{"formula": "GaIn2BP4", "sg": "Pm", "xc": "DFT (PBE)", "remark": "doubtful: the gap is so narrow that the bands may be inverted", "electron band mass [m0]": 0.13}
{"formula": "InGaAl2O6", "sg": "Cm", "case": "(010) biaxial strain, ε∥ = +4.5%, ε⊥ = 0", "xc": "DFT (PBEsol)", "electron band mass [m0]": 0.27}
{"formula": "HfTi3O8", "sg": "Cmmm", "case": "-1.5% biaxial strain in the (100) plane", "xc": "PBE+U", "electron band mass [m0]": 0.84}
{"formula": "BaSrHf2O6", "sg": "P4/mmm", "case": "+2.25% shear deformation between [001] and [110]", "xc": "DFT-LDA", "remark": "doubtful: the result may have an error that comes from the set-up or the analysis", "electron band mass [m0]": 0.45}
{"formula": "SiGeS4", "sg": "P21", "xc": "DFT (PBE)", "electron band mass [m0]": 1.27}
{"formula": "Zn5S4Se", "sg": "I-4m2", "xc": "mBJ", "electron band mass [m0]": 0.25}
{"formula": "ordered In0.4Al0.6N", "sg": "R-3m", "case": "(0001) biaxial strain, ε∥ = +2.4%, ε⊥ = 0", "xc": "DFT (PBE)", "electron band mass [m0]": 0.17}
{"formula": "ordered In1.5Ga0.5O3", "sg": "R3", "xc": "DFT (PBE)", "electron band mass [m0]": 0.16}
{"formula": "ScInSi2O7", "sg": "C2", "xc": "DFT-LDA", "electron band mass [m0]": 0.53}
{"formula": "MgLu2O4", "sg": "I4/mmm", "xc": "r2SCAN meta-GGA", "electron band mass [m0]": 0.51}
{"formula": "ZnLu2O4", "sg": "I4/mmm", "xc": "DFT (PBEsol)", "electron band mass [m0]": 0.33}
{"formula": "ordered InSe0.25S0.75", "sg": "P-3m1", "case": "(0001)-plane biaxial strain: +1%", "xc": "PBE+D3(BJ)", "electron band mass [m0]": 0.11}